Computed values

| Crystal | Symmetry | Case | experiment | Method | Remark | Result |
|---|---|---|---|---|---|---|
| CsDyS4 | P4/nbm | O on S's site | - | r2SCAN+rVV10 with HSE06 band edges | further charges may be stable; 4f levels left out | (0/2-) charge transition level above the VBM 0.91 eV; (0/2-) charge transition level below the CBM 1.09 eV |
| MgCdZn$_2$Se$_4$ | #121 | point defect V$_{\mathrm{Se}}$ | - | HSE06 hybrid DFT | - | (2+/0) charge transition level above the VBM 1.32 eV; (2+/0) charge transition level below the CBM 1.11 eV |
| SnS | Cmcm | (001) surface, ending in half a plane of SnS over SnS, from the bulk band edges | SnS (Pnma): ionisation energy = 4.71 eV (single crystal, 300 K, XPS) | HSE06 hybrid DFT | - | E$_{vac}$ − E$_{VBM}$ 5.4 eV |
| Ti7SiN8 | Fm-3m | neutral N vacancy, site 24e at 0.27 0 0, N-rich | - | r2SCAN meta-GGA | - | defect formation energy 3.0 eV |
| Ho5Ge3C | P63/mcm | (10-11) surface, ending in half a plane of C over Ho | - | r2SCAN meta-GGA | - | surface energy γ 1.2 J/m² |
| TbTc2 | P63/mmc | (0001) surface, ending in half a plane of Tc over Tb | - | r2SCAN meta-GGA | - | vacuum work function 2.7 eV |
| Ca$_4$GeP$_4$ | #137 | point defect O$_{\mathrm{P}}$ | - | r2SCAN with HSE06 band edges | - | (1+/0) charge transition level above the VBM 0.59 eV; (1+/0) charge transition level below the CBM 0.22 eV; (0/1-) charge transition level above the VBM 0.71 eV; (0/1-) charge transition level below the CBM 0.10 eV |
| GaAlO$_3$ | #33 | point defect O$_{\mathrm{i}}$, optimal growth conditions for forming the defect | - | r2SCAN with HSE06 band edges | further charges may be stable | charge-state 0 formation energy (E$_F$ at the VB maximum) 3.42 eV; charge-state -1 formation energy (E$_F$ at the VB maximum) 7.42 eV; charge-state -2 formation energy (E$_F$ at the VB maximum) 10.27 eV |
| Ta2Te | P4/nmm | - | - | r2SCAN+rVV10 | - | relaxation strain of the exfoliated layer 0.2 %; layer-to-layer distance in the crystal 10.88 Å; minimum interlayer atom–atom distance 4.05 Å |
| TiAsS$_4$ | #10 | - | - | r2SCAN+rVV10 | - | Ti–S nearest-neighbor distance 2.42 Å; As–S nearest-neighbor distance 2.44 Å |
| PbTe | #63 | - | - | r2SCAN+rVV10 | - | energy of exfoliation 25.7 meV/Å²; per-atom exfoliation energy 137 meV/atom; monolayer ionization energy 4.67 eV; depth of the monolayer conduction band minimum below the vacuum level 3.16 eV |
| Mn2GeO4 | Pbam | (111) surface, ending in 2 O over MnO | - | r2SCAN+U | - | calculated band gap at the surface 1.50 eV |
| Hf$_2$RuPdBi$_2$ | #122 | point defect V$_{\mathrm{Bi}}$, optimal growth conditions for forming the defect | - | r2SCAN with HSE06 band edges | - | charge-state +1 formation energy (E$_F$ at the VB maximum) 4.05 eV; charge-state 0 formation energy (E$_F$ at the VB maximum) 4.46 eV; charge-state -2 formation energy (E$_F$ at the VB maximum) 5.78 eV; charge-state -3 formation energy (E$_F$ at the VB maximum) 6.73 eV |
| Bi$_3$(TeO$_6$)(BO$_3$) | #173 | point defect Be$_{\mathrm{B}}$, optimal growth conditions for forming the defect | - | r2SCAN with HSE06 band edges | further charges may be stable | formation energy (E$_F$ = E$_g$/2) 0.53 eV |
| ScMnFe | #74 | (101) face, terminated by half a plane of Mn, with Sc beneath | - | r2SCAN meta-GGA | - | average surface formation energy 1.92 J/m²; average isotropic surface stress (positive = tensile) 1.4 N/m |
| Ir$_3$Si$_4$ | #62 | (001) face, Ir-terminated, with Si and IrSi beneath | - | r2SCAN meta-GGA | - | vacuum work function 4.4 eV |
| K2Hg3Ge2S8 | C2 | (10-1) surface, ending in 2 S over 2 S and Ge | - | r2SCAN+rVV10 | - | surface energy γ 0.3 J/m² |
| SiGe | F-43m | F migration by the interstitial mechanism, ordered zinc-blende, charge -1 | - | r2SCAN meta-GGA | - | 3D migration barrier 0.91 eV |
| Ca$_2$SnO$_4$ | #74 | point defect V$_{\mathrm{Ca}}$, site multiplicity 4, Wyckoff letter e, coordinates 0 0.25 0.61 | - | r2SCAN with HSE06 band edges | - | number of unpaired electrons in the +4 charge state 0.00; number of unpaired electrons in the +2 charge state 0.00; number of unpaired electrons in the +1 charge state 1; number of unpaired electrons in the 0 charge state 0.00; number of unpaired electrons in the -1 charge state 1; number of unpaired electrons in the -2 charge state 0.00 |
| TiGe$_2$ | #180 | (10$\bar{1}$0) face, terminated by half a plane of Ti, with 2 Ge beneath | - | r2SCAN meta-GGA | - | directionally averaged tensile surface stress 0.6 N/m |
| CdZn$_4$Se$_4$S | #44 | (010) face, Se-terminated, with Zn and Zn beneath, from the bulk band edges | - | r2SCAN meta-GGA | - | E$_{vac}$ − E$_{VBM}$ 6.0 eV |
| ordered MoSe$_{0.5}$S$_{1.5}$ | #187 | (0001) face, Se-terminated, with Mo beneath, from the bulk band edges | - | r2SCAN+rVV10 | - | E$_{vac}$ − E$_{VBM}$ 5.3 eV |
| ZnNiCr4S8 | F-43m | neutral Zn vacancy, Zn-rich | - | r2SCAN meta-GGA | - | ΔE$_f$ without atomic relaxation 3.03 eV; variation of the total magnetic moment -2 Bohr magnetons |
| HfAl$_4$C$_4$ | #164 | dilute Si impurity | - | r2SCAN meta-GGA | it replaces Al | solution enthalpy at the solid solubility limit -0.75 eV; solute relaxation volume -4.6 Å³ per solute atom |
| scheelite-type YVO$_4$ | #88 | point defect Y$_{\mathrm{V}}$ | - | HSE06 hybrid DFT | - | (2+/0) charge transition level above the VBM 1.42 eV; (2+/0) charge transition level below the CBM 2.98 eV; (0/1-) charge transition level above the VBM 1.43 eV; (0/1-) charge transition level below the CBM 2.97 eV; (1-/2-) charge transition level above the VBM 1.65 eV; (1-/2-) charge transition level below the CBM 2.74 eV |
| C2H4CuN8O2 | P-1 | (10-1) surface, ending in H over N, from the bulk band edges | - | r2SCAN+rVV10 | - | electron affinity 5.2 eV |
| moganite (SiO$_2$) | - | (001) face, O-terminated, with Si beneath, from the bulk band edges | SiO2 (phase not stated): electron affinity = 0.9 eV | HSE06 hybrid DFT | - | electron affinity 2.8 eV |
| Ga$_{0.875}$Mo$_{0.125}$N | #186 | chemically disordered alloy | - | r2SCAN meta-GGA | - | formation enthalpy -0.5 eV per atom |
| Sr$_2$LaGaO$_5$ | #69 | point defect V$_{\mathrm{O}}$, site multiplicity 8, Wyckoff letter e, coordinates 0.25 0.25 0 | - | r2SCAN with HSE06 band edges | further charges may be stable | PL FWHM (300 K, hole capture, initial charge +1) 0.58 eV |
| cubic antiperovskite Ba$_3$SnO | - | (100) face, terminated by half a plane of Ba$_2$O, with BaSn beneath | - | r2SCAN+rVV10 | - | vacuum work function 1.8 eV |
| KCdZn2(BO3)2F | P-31c | (11-20) surface, ending in O over O | - | r2SCAN meta-GGA | - | occupied surface-state energy relative to the VBM 0.98 eV; directionally averaged tensile surface stress 0.7 N/m |
| Ta$_3$WIr$_4$ | #47 | (001) face, TaIr-terminated, with TaIr and WIr beneath | - | r2SCAN meta-GGA | - | vacuum work function 4.7 eV |